* CCHCHCHCCHCH2CO* + O* → CCHCHCHCCCH2CO* + OH* step on the (211) surface of Rh: harmonic transition-state theory on r2SCAN+rVV10//rev-vdW-DF2 (remark: the same calculation in rev-vdW-DF2 missed its lab check on barriers; the slab's lower magnetic state isn't used) log10 of the forward rate coefficient in s⁻¹ per surface site at 200 °C, for unit coverages of the reactants -2.3, log10 of the forward rate coefficient in s⁻¹ per surface site at 300 °C, for unit coverages of the reactants 0.5, log10 of the forward rate coefficient in s⁻¹ per surface site at 400 °C, for unit coverages of the reactants 2.5, log10 of the site-normalized backward rate constant in s⁻¹ at unit coverages, 300 °C -3.3
* the reaction star-C4* → CCC* + C* on Al-terminated RuAl(100), star-C4: three bare carbon atoms around a fourth: harmonic transition-state theory on rev-vdW-DF2 (remark: this method missed its lab check on barriers) lg(k_fwd/s⁻¹) at 200 °C 9.7, lg(k_fwd/s⁻¹) at 300 °C 10.4, lg(k_fwd/s⁻¹) at 400 °C 10.8, log10 of the site-normalized backward rate constant in s⁻¹ at unit coverages, 300 °C -1.1
* the reaction C2H5* → CH3* + CH2* on Mo(111): harmonic transition-state theory on RPBE//rev-vdW-DF2 lg(k_fwd/s⁻¹) at 200 °C 2.6, lg(k_fwd/s⁻¹) at 300 °C 4.5, lg(k_fwd/s⁻¹) at 400 °C 5.8, log10 of the site-normalized backward rate constant in s⁻¹ at unit coverages, 300 °C 2.8
* cyclo[CH2CH2CH2CHCHCH]* → chd* + H* on Ru(10-11), chd: 1,3-cyclohexadiene: harmonic transition-state theory on r2SCAN+rVV10//rev-vdW-DF2 (remark: the same calculation in rev-vdW-DF2 missed its lab check on barriers) lg(k_fwd/s⁻¹) at 200 °C 13.0, lg(k_fwd/s⁻¹) at 300 °C 13.1, lg(k_fwd/s⁻¹) at 400 °C 13.1, log10 of the site-normalized backward rate constant in s⁻¹ at unit coverages, 300 °C 7.1
* reaction Ir(CH2CHCHCH2)(Cp)* → Ir(cyclo[CCHCHCHCH])(CH2CHCHCH2)* + H* on Ir(211): harmonic transition-state theory on rev-vdW-DF2 (remark: this method missed its lab check on barriers; the barrier may be far too high, as the path may not begin at the reactant's lowest pose; DFT didn't follow the whole path) lg(k_fwd/s⁻¹) at 200 °C 4.1, lg(k_fwd/s⁻¹) at 300 °C 5.7, lg(k_fwd/s⁻¹) at 400 °C 6.8, log10 of the site-normalized backward rate constant in s⁻¹ at unit coverages, 300 °C -11.9, log10 of the fraction of gas-phase collisions with the surface that lead to reaction at 300 °C 0.0
* NiSi2(111) surface reaction SiI2N(C(CH3)(NCH(CH3)2))(CH(CH3)2) → iPr-amd + SiI2 (Si termination, all species adsorbed), iPr-amd: N,N'-diisopropylacetamidinate: harmonic transition-state theory on optB88-vdW//rev-vdW-DF2 (remark: the same calculation in rev-vdW-DF2 missed its lab check on barriers; a reactant or product has no intact minimum; further bonds break past the saddle) lg(k_fwd/s⁻¹) at 200 °C 5.9, lg(k_fwd/s⁻¹) at 300 °C 7.2, lg(k_fwd/s⁻¹) at 400 °C 8.1
* CH3C(CH)NC(CH3)NC(CH2)CH2* + O* → CH3C(C)NC(CH3)NC(CH2)CH2* + OH* step on the (111) surface of Cu: harmonic transition-state theory on optB88-vdW//rev-vdW-DF2 (remark: the same calculation in rev-vdW-DF2 missed its lab check on barriers) log10 of the forward rate coefficient in s⁻¹ per surface site at 200 °C, for unit coverages of the reactants 0.2, log10 of the forward rate coefficient in s⁻¹ per surface site at 300 °C, for unit coverages of the reactants 2.5, log10 of the forward rate coefficient in s⁻¹ per surface site at 400 °C, for unit coverages of the reactants 4.1, log10 of the site-normalized backward rate constant in s⁻¹ at unit coverages, 300 °C 6.2
* dissociation step *Al(CH3)2Cl → *Al(CH3)Cl + *CH3 on the (110) facet of IrAl terminated by both Al and Ir: harmonic transition-state theory on rev-vdW-DF2 (remark: this method missed its lab check on barriers; only an estimate, as no saddle converged) lg(k_fwd/s⁻¹) at 200 °C 12.4, lg(k_fwd/s⁻¹) at 300 °C 12.7, lg(k_fwd/s⁻¹) at 400 °C 12.9, log10 of the site-normalized backward rate constant in s⁻¹ at unit coverages, 300 °C 9.5, log10 of the fraction of gas-phase collisions with the surface that lead to reaction at 300 °C 0.0
* reaction AlH(Cp)* → Al(Cp)* + H* on Al/Sc-terminated Al3Sc(111): harmonic transition-state theory on optB88-vdW//rev-vdW-DF2 (remark: the same calculation in rev-vdW-DF2 missed its lab check on barriers) lg(k_fwd/s⁻¹) at 200 °C 11.2, lg(k_fwd/s⁻¹) at 300 °C 11.6, lg(k_fwd/s⁻¹) at 400 °C 11.9, log10 of the site-normalized backward rate constant in s⁻¹ at unit coverages, 300 °C 10.5
* the reaction SiBr2I* → SiBrI* + Br* on Si-terminated C54-TiSi2(111): harmonic transition-state theory on optB88-vdW//rev-vdW-DF2 (remark: the same calculation in rev-vdW-DF2 missed its lab check on barriers) lg(k_fwd/s⁻¹) at 200 °C 10.9, lg(k_fwd/s⁻¹) at 300 °C 11.2, lg(k_fwd/s⁻¹) at 400 °C 11.4, log10 of the site-normalized backward rate constant in s⁻¹ at unit coverages, 300 °C 10.8
* the reaction TiNBr3* + H* → TiNBr2* + HBr* on N/Ti-terminated TiN(100): harmonic transition-state theory on r2SCAN+rVV10//rev-vdW-DF2 (remark: the same calculation in rev-vdW-DF2 missed its lab check on barriers; freeing the products takes more than this barrier; only an estimate, as no saddle converged; a reactant or product has no intact minimum) log10 of the forward rate coefficient in s⁻¹ per surface site at 200 °C, for unit coverages of the reactants -4.4, log10 of the forward rate coefficient in s⁻¹ per surface site at 300 °C, for unit coverages of the reactants -1.4, log10 of the forward rate coefficient in s⁻¹ per surface site at 400 °C, for unit coverages of the reactants 0.8
* reaction SiF* + H* → HF* + Si* on Si-terminated hexagonal MoSi2(10-11): harmonic transition-state theory on rev-vdW-DF2 (remark: this method missed its lab check on barriers) log10 of the forward rate coefficient in s⁻¹ per surface site at 200 °C, for unit coverages of the reactants -7.0, log10 of the forward rate coefficient in s⁻¹ per surface site at 300 °C, for unit coverages of the reactants -3.5, log10 of the forward rate coefficient in s⁻¹ per surface site at 400 °C, for unit coverages of the reactants -1.0, log10 of the site-normalized backward rate constant in s⁻¹ at unit coverages, 300 °C 8.7